First-principles data

Compound & Case & Method & Remark & O-H stretching mode frequency (harmonic) [cm^-1] & O-H bond length [Å] & Bader charge of H [e] \\
\hline
H_i defect in amorphous In-Mg oxide, cation ratio In:Mg = 5:1 & +1 charge state, OH with O bonded to Mg (2.08 Å) and In×2 (2.20/2.47 Å), d(H···O) = 2.3 Å to the next O & r²SCAN & a learned potential made the glass; this method's wavenumbers just missed their lab check & 3659 & 0.970 & 0.59 \\
H_i defect in amorphous In-Hf oxide, cation ratio In:Hf = 5:1 & charge -1 (hydroxyl), O–In bond lengths 2.29, 2.32 and 2.33 Å, H to next O 1.95 Å & r²SCAN & a learned potential made the glass; this method's wavenumbers just missed their lab check & 3444 & 0.982 & 0.59 \\
H_i defect in amorphous In-Si oxide, cation ratio In:Si = 14:1 & charge +1 (hydroxyl), O–In bond lengths 2.19, 2.21 and 2.37 Å, H to next O 1.67 Å & r²SCAN & a learned potential made the glass; this method's wavenumbers just missed their lab check & 3118 & 0.995 & 0.61 \\